{"formula": "solid Ta(NtBu)(NMe2)3", "case": "hypothetical R-3 molecular crystal with the packing of its Nb counterpart, primitive cell with Z = 2, disorder represented by an ordered model", "xc": "rev-vdW-DF2", "remark": "this method missed its lab check on differences between like compounds; this functional's sublimation energies depend on the pseudopotentials", "sublimation energy at 0 K without ZPE [kJ mol⁻¹]": 102.1, "enthalpy of sublimation at 298 K [kJ mol⁻¹]": 97.4, "cohesive energy of the crystal relative to unrelaxed molecules [kJ mol⁻¹]": 103.3, "ΔE_intra (crystal conformation → relaxed gas-phase conformation) [kJ mol⁻¹]": -1.2}
{"formula": "solid Zr(C9H18NO)3(NMe2) (C9H18NO has SMILES CC(C)(C)N=C([O-])C(C)(C)C)", "case": "molecular crystal, space group P21/c, 4 formula units per primitive cell, an ordered model of a disordered crystal", "xc": "PBE0-D4//rev-vdW-DF2", "remark": "the same calculation in rev-vdW-DF2 missed its lab check on differences between like compounds", "sublimation energy at 0 K without ZPE [kJ mol⁻¹]": 124.1, "approximate solid-to-gas enthalpy change at 298 K (static energy change − 2RT) [kJ mol⁻¹]": 119.1, "DFT-D4 dispersion term in the electronic sublimation energy [kJ mol⁻¹]": 152.4}
{"formula": "solid W(C5H4tBu)2O", "case": "molecular crystal, sp. gr. C2/c, Z(primitive) = 2, assumed isotypic with the Mo analogue", "xc": "PBE0-D4//rev-vdW-DF2", "remark": "the same calculation in rev-vdW-DF2 missed its lab check on differences between like compounds", "sublimation energy at 0 K without ZPE [kJ mol⁻¹]": 111.6, "approximate solid-to-gas enthalpy change at 298 K (static energy change − 2RT) [kJ mol⁻¹]": 106.7, "DFT-D4 dispersion term in the electronic sublimation energy [kJ mol⁻¹]": 112.1}
{"formula": "solid Ru(tfac)2(CO)2", "case": "type: molecular crystal, space group: P-1, Z (primitive): 2, model: ordered (actual crystal disordered)", "xc": "r2SCAN-D4//rev-vdW-DF2", "remark": "the same calculation in rev-vdW-DF2 missed its lab check on differences between like compounds", "sublimation energy at 0 K without ZPE [kJ mol⁻¹]": 104.0, "enthalpy of sublimation at 298 K [kJ mol⁻¹]": 98.8, "DFT-D4 dispersion term in the electronic sublimation energy [kJ mol⁻¹]": 63.9}